Calculated properties

Compound  Space group  Theory  Result
CuNiSe2  No. 7  DFT (r2SCAN)  site moments (Ni) 0.53 μB
Cs3Pb2MgF9  P-3m1  DFT (r2SCAN)  nearest neighbours (Mg–F) 2.02 Å; nearest neighbours (Pb–F) 2.40 Å; nearest neighbours (Cs–F) 3.24 Å
VS2  No. 186  hybrid DFT (HSE06)  calculated band gap 0.00 eV
Pd2TeSe2  No. 11  DFT (r2SCAN)  electrons per atom (filled shells, Se 4p) 4.2; band centre from the Fermi level (filled shells, Se 4p) -3.73 eV
Ag2Au3Zn7  No. 10  DFT (r2SCAN)  plasma frequency 7.04 eV; rms Fermi velocity 11.9 ×10⁵ m/s; resistivity times mean free path 12.2 ×10⁻¹⁶ Ω m²; lowest plasma frequency 5.30 eV; highest plasma frequency 8.72 eV; resistivity times mean free path along best axis 8.44 ×10⁻¹⁶ Ω m²
Sr2YbCu2O4Cl2  No. 139  DFT (r2SCAN)  formation energy -2.31 eV per atom
Y2PdO4  Pbca  DFT (r2SCAN)  volume 13.1 Å³ per atom
CrCo2Pd9  P4/mmm  DFT (r2SCAN)  bulk modulus 173 GPa
TiVMoGa  No. 216  DFT (r2SCAN)  plasma frequency 2.84 eV; rms Fermi velocity 3.34 ×10⁵ m/s; resistivity times mean free path 21.4 ×10⁻¹⁶ Ω m²; spin polarisation of current 2 %
FeCuGe  No. 129  DFT (r2SCAN)  field gradient Vzz (Ge) -6.66 ×10²¹ V/m²; field gradient's asymmetry (Ge) 0.00; quadrupole coupling size (Ge) 31.6 MHz; highest NQR line (Ge) 5.26 MHz
Li4Dy3ScSe8  No. 166  DFT (r2SCAN)  nearest neighbours (Sc–Se) 2.75 Å; nearest neighbours (Li–Se) 2.80 Å; nearest neighbours (Dy–Se) 2.83 Å
Mo2Pd9Cu  No. 123  DFT (r2SCAN)  volume 14.7 Å³ per atom